- GaAlSe3 (Cc): DFT-r2SCAN mean distance between the Se site and its first-shell neighbors 2.418 angstrom
- C49 HfSi2, (010) biaxial strain, ε = +0.5%: r²SCAN+rVV10+SOC calculated VBM–CBM gap 0.00 eV [expt.: unstrained HfSi2 (Cmcm): band gap = 0 eV (metallic, no gap)]
- ordered Cs0.5Rb0.5LaO2 (P-6m2): RPA@r²SCAN enthalpy of formation -2.79 eV atom⁻¹
- MgGaTlSe2Te2 (C2), [001], [010] shear strain component = +3%: r²SCANh calculated lowest direct band-gap energy E_dir 1.351 eV
- Al3P2As (Imm2): PET-OMat-S (machine-learned potential) lowest Γ-point phonon frequency excluding acoustic modes (imaginary reported as negative) 109.0 1/cm, mean κ_lat (T = 300 K) 42.06 W/(m·K), average lattice thermal conductivity of the isotopically pure crystal at room temperature 42.06 W/(m·K)
- Ag4InBi3Sb4 (Pm): DFT-PBEsol DOS within ~0.4 eV of E_F 0.417 states/eV per atom
- NbW4Mo (Amm2): PET-OMAD-S (machine-learned potential) V/N 15.9 Å3/atom
- ordered Ba0.5Ca0.5N6 (Pm): optB88-vdW V/N 14.7 Å3/atom
- Ge2Si (Imm2), ε_[001] = -3%, uniaxial: TM (remark: doubtful: the cell isn't fully relaxed) V/N 21.2 Å3/atom
- NbPt (Pmma), [010], [001] shear strain component = +5.4%: SG4 DOS within ~0.2 eV of E_F 0.850 states/eV per atom, Fermi velocity averaged over the Fermi surface 4.000 10⁵ m/s, strain energy per atom 11.64 meV/atom, shear stress component 4.179 GPa
- LaH2Br (R-3m), at p = 6 GPa: HSE06+D3 cell parameter a 3.910 angstrom, lattice parameter c 29.61 angstrom, mass per unit volume 5.612 g cm⁻³, ⟨d_NN⟩ 2.462 angstrom, minimum first-shell distance around H 2.273 angstrom, longest H bond length in the first coordination shell 2.628 angstrom
- ordered Cs0.25Rb0.5K0.25H (Cmmm): AFQMC atomisation energy per atom 1.818 eV atom⁻¹